Relaxed structures from a DFT study of anatase TiO2 with 1 Y for Ti and 1 V for Ti in 16 formula units; lowest arrangement found, stress-free

They can include metastable forms, forms that only their symmetry keeps from distorting, and reference structures, such as a clean host or a free molecule. Many lattices were held, and may come from another functional. Learned potentials proposed many of the starting structures, and made any amorphous part.

A crystal, started in the anatase structure (32 O, 14 Ti, 1 V and 1 Y atoms), loosely relaxed in PBEsol with the lattice free:
48
Lattice="7.5888 0.0011 0.0236 0.0011 7.6091 -0.0356 0.0293 -0.0442 9.6353" pbc="T T T"
Ti 3.773 0.004 0.044
Y 3.771 3.813 0.012
Ti 7.578 7.605 -0.005
O 0.02 1.888 0.404
O 7.569 5.706 0.403
O 3.795 5.869 0.6
O 3.791 1.772 0.713
O 0.012 3.803 1.936
O 0.009 -0.005 1.984
O 3.788 0.072 2.313
O 3.819 3.733 2.309
Ti 0.144 1.919 2.355
Ti 0.009 5.71 2.374
V 3.963 2.056 2.549
Ti 3.798 5.953 2.532
O 1.92 1.911 2.815
O 5.686 1.908 2.789
O 1.889 5.692 2.812
O 5.707 5.701 2.832
O 3.815 1.843 4.4
O 7.579 1.834 4.371
O 7.589 5.686 4.395
O 3.796 5.704 4.471
Ti 1.852 1.821 4.805
Ti 1.871 5.644 4.789
Ti 5.695 5.634 4.798
Ti 5.719 1.81 4.883
O 1.879 3.755 5.133
O 5.728 3.758 5.161
O 1.883 7.572 5.18
O 5.709 7.564 5.207
O 1.913 1.842 6.755
O 5.72 1.844 6.78
O 1.921 5.695 6.755
O 5.704 5.692 6.787
Ti 1.991 3.766 7.104
Ti 5.811 3.784 7.141
Ti 5.722 7.549 7.215
Ti 1.917 7.567 7.181
O 3.809 3.776 7.416
O 7.611 3.802 7.447
O 7.61 7.573 7.632
O 3.814 -0.012 7.708
O 1.783 3.721 9.028
O 5.836 3.692 9.069
O 1.918 -0.038 9.224
O 5.708 -0.021 9.24
Ti 7.607 3.765 9.589

A crystal, started in the anatase structure (32 O, 14 Ti, 1 V and 1 Y atoms), relaxed in PBEsol with the lattice free:
48
Lattice="7.5857 0.0007 -0.016 0.0007 7.5568 0.0372 -0.0198 0.0465 9.7332" pbc="T T T"
Y 3.844 3.786 0.068
O 0.02 1.946 0.413
O 0.053 5.738 0.442
O 3.845 1.674 0.719
O 3.834 5.926 0.71
O 0.025 0.059 1.962
O 0.025 3.832 1.976
O 3.822 3.773 2.285
Ti 7.505 1.941 2.387
Ti 0.031 5.709 2.441
O 3.808 0.065 2.632
V 3.705 1.694 2.607
Ti 3.827 5.515 2.623
O 1.953 1.924 2.826
O 5.699 1.936 2.842
O 1.907 5.717 2.903
O 5.745 5.717 2.891
O 0.043 1.961 4.379
O 3.817 2.041 4.465
O 0.036 5.815 4.452
O 3.827 5.691 4.554
Ti 5.761 2.021 4.838
Ti 1.915 2.031 4.887
Ti 1.913 5.8 4.869
Ti 5.759 5.794 4.862
O 5.715 0.108 5.234
O 1.845 3.88 5.235
O 5.795 3.874 5.22
O 1.938 0.105 5.255
O 1.928 1.97 6.815
O 5.707 1.966 6.803
O 5.736 5.782 6.835
O 1.9 5.78 6.858
Ti 1.885 0.083 7.244
Ti 5.742 0.094 7.224
Ti 1.834 3.886 7.237
Ti 5.641 3.878 7.211
O 3.819 3.854 7.523
O 0.022 3.833 7.576
O 0.024 0.103 7.678
O 3.817 0.064 7.694
O 5.831 3.927 9.137
O 1.911 0.123 9.241
O 5.727 0.106 9.228
O 1.806 3.901 9.168
Ti 3.826 0.058 9.59
Ti 0.027 0.101 9.709
Ti 0.022 3.884 9.678

A crystal, started in the anatase structure (32 O, 14 Ti, 1 V and 1 Y atoms), relaxed in r2SCAN+rVV10 with the lattice free:
48
Lattice="7.5937 0.0013 -0.0169 0.0013 7.5668 0.0355 -0.021 0.0444 9.7164" pbc="T T T"
Y 3.848 3.783 0.067
O 0.015 1.945 0.409
O 0.055 5.742 0.435
O 3.85 1.668 0.72
O 3.836 5.932 0.703
O 0.026 0.057 1.962
O 0.028 3.834 1.978
O 3.825 3.777 2.29
Ti 7.516 1.941 2.379
Ti 0.031 5.714 2.435
O 3.814 0.066 2.637
V 3.713 1.689 2.605
Ti 3.83 5.517 2.619
O 1.958 1.922 2.818
O 5.704 1.938 2.833
O 1.91 5.728 2.893
O 5.749 5.727 2.88
O 0.041 1.958 4.375
O 0.036 5.827 4.446
O 3.82 2.044 4.461
O 3.83 5.691 4.55
Ti 5.764 2.028 4.828
Ti 1.911 2.036 4.875
Ti 1.915 5.811 4.86
Ti 5.766 5.806 4.852
O 1.944 0.106 5.241
O 5.714 0.11 5.22
O 1.842 3.885 5.22
O 5.804 3.881 5.205
O 1.925 1.975 6.806
O 5.714 1.972 6.794
O 1.899 5.791 6.848
O 5.744 5.793 6.825
Ti 1.885 0.087 7.23
Ti 5.746 0.098 7.211
Ti 1.842 3.894 7.221
Ti 5.653 3.887 7.195
O 3.822 3.87 7.497
O 0.022 3.852 7.557
O 0.023 0.108 7.659
O 3.819 0.068 7.676
O 5.837 3.917 9.123
O 1.911 0.119 9.227
O 5.732 0.098 9.214
O 1.804 3.884 9.153
Ti 3.829 0.05 9.575
Ti 0.026 0.098 9.692
Ti 0.021 3.887 9.657

A crystal, started in the anatase structure (32 O, 14 Ti, 1 V and 1 Y atoms), relaxed in LDA with the lattice free:
48
Lattice="7.51 0.0009 -0.0078 0.001 7.4962 0.0506 -0.0092 0.0637 9.6578" pbc="T T T"
Y 3.805 3.756 0.078
O 0.021 1.949 0.407
O 0.051 5.71 0.453
O 3.8 1.665 0.72
O 3.791 5.876 0.724
O 0.025 0.075 1.948
O 0.03 3.81 1.969
O 3.782 3.733 2.283
Ti 7.457 1.94 2.382
Ti 0.03 5.676 2.425
O 3.773 0.06 2.612
V 3.698 1.688 2.588
Ti 3.786 5.473 2.617
O 1.929 1.917 2.817
O 5.634 1.927 2.827
O 1.888 5.679 2.888
O 5.684 5.677 2.881
O 0.033 1.947 4.353
O 3.777 2.032 4.442
O 0.031 5.784 4.426
O 3.786 5.646 4.538
Ti 1.885 2.013 4.842
Ti 5.686 2.006 4.812
Ti 5.691 5.749 4.842
Ti 1.881 5.753 4.845
O 1.919 0.111 5.211
O 5.648 0.113 5.201
O 1.822 3.854 5.204
O 5.75 3.85 5.196
O 1.926 1.955 6.77
O 5.645 1.953 6.765
O 1.876 5.735 6.812
O 5.699 5.735 6.8
Ti 1.878 0.093 7.184
Ti 5.69 0.099 7.175
Ti 1.908 3.857 7.186
Ti 5.675 3.851 7.172
O 0.034 3.734 7.542
O 3.788 3.794 7.476
O 0.03 0.104 7.62
O 3.786 7.537 7.686
O 1.802 3.984 9.098
O 5.779 4.011 9.086
O 5.672 0.143 9.167
O 1.9 0.158 9.173
Ti 3.79 0.07 9.523
Ti 0.033 0.126 9.633
Ti 0.033 3.877 9.6

A crystal, started in the anatase structure (32 O, 14 Ti, 1 V and 1 Y atoms), loosely relaxed in PBEsol with the lattice free:
48
Lattice="7.6275 0.0001 -0.0002 0.0001 7.4915 -0.0093 -0.0002 -0.0115 9.7999" pbc="T T T"
Ti 7.564 3.733 0.018
Ti 7.568 7.455 0.022
O 3.744 5.607 0.283
O 7.525 1.852 0.497
O 7.562 5.595 0.506
O 3.806 0.286 1.917
O 3.806 3.393 1.922
O 7.612 7.479 2.043
O 7.611 3.716 2.054
Y 3.799 5.58 2.443
Ti 7.459 1.85 2.476
Ti 7.608 5.593 2.557
V 3.621 1.834 2.684
O 1.891 1.844 2.924
O 5.684 1.846 2.989
O 1.772 5.611 3.078
O 5.821 5.613 3.06
O 3.758 1.831 4.475
O 7.614 1.848 4.504
O 7.607 5.574 4.646
O 3.785 5.587 4.717
Ti 1.824 1.847 5.041
Ti 5.768 1.847 4.968
Ti 1.969 5.592 4.995
Ti 5.798 5.59 4.992
O 5.698 -0.005 5.396
O 1.882 3.698 5.406
O 5.686 3.694 5.39
O 1.872 7.482 5.403
O 1.844 1.846 6.968
O 5.655 1.846 6.959
O 1.762 5.592 7.003
O 5.765 5.592 6.99
Ti 1.808 3.748 7.42
Ti 5.67 3.734 7.399
Ti 1.798 7.449 7.41
Ti 5.682 7.467 7.387
O 3.755 3.77 7.722
O 3.757 7.382 7.721
O 7.566 0.024 7.818
O 7.566 3.667 7.82
O 1.818 3.734 9.369
O 5.684 3.736 9.363
O 1.814 7.44 9.359
O 5.69 7.436 9.353
Ti 3.758 3.572 9.641
Ti 3.764 7.41 9.623
O 3.725 1.818 9.704

A crystal, started in the anatase structure (Ti14VYO32), loosely relaxed in PBEsol with the lattice free:
{"group": "Pm", "cell": {"a": 7.599, "b": 7.559, "c": 9.678, "beta": 90.3}, "sites": [["O", "1a", 0.0024, 0, 0.0394], ["O", "1a", 0.245, 0, 0.7022], ["O", "1a", 0.2533, 0, 0.2878], ["O", "1a", 0.502, 0, 0.4408], ["O", "1a", 0.509, 0, 0.0306], ["O", "1a", 0.7409, 0, 0.28], ["O", "1a", 0.7503, 0, 0.701], ["O", "1a", 0.9971, 0, 0.4459], ["O", "1b", 0.0015, 0.5, 0.4751], ["O", "1b", 0.0029, 0.5, 0.0435], ["O", "1b", 0.2323, 0.5, 0.3091], ["O", "1b", 0.2471, 0.5, 0.7116], ["O", "1b", 0.5, 0.5, 0.479], ["O", "1b", 0.501, 0.5, 0.0183], ["O", "1b", 0.7514, 0.5, 0.7114], ["O", "1b", 0.768, 0.5, 0.3066], ["O", "2c", 0.2475, 0.2469, 0.9509], ["O", "2c", 0.2503, 0.2456, 0.5425], ["O", "2c", 0.4917, 0.2254, 0.191], ["O", "2c", 0.4987, 0.2429, 0.785], ["O", "2c", 0.7502, 0.247, 0.5424], ["O", "2c", 0.752, 0.25, 0.9512], ["O", "2c", 0.9982, 0.2472, 0.7894], ["O", "2c", 0.9983, 0.2492, 0.2024], ["Ti", "1a", 0.0186, 0, 0.2441], ["Ti", "1a", 0.2488, 0, 0.4956], ["Ti", "1a", 0.7487, 0, 0.5002], ["Ti", "1b", 0.0008, 0.5, 0.2522], ["Ti", "1b", 0.2622, 0.5, 0.5075], ["Ti", "1b", 0.766, 0.5, 0.5052], ["Ti", "2c", 0.2434, 0.2482, 0.7468], ["Ti", "2c", 0.4985, 0.25, 0.9831], ["Ti", "2c", 0.7503, 0.2505, 0.7474], ["Ti", "2c", 0.999, 0.2507, 0.9973], ["V", "1a", 0.5182, 0, 0.2387], ["Y", "1b", 0.4996, 0.5, 0.2482]]}
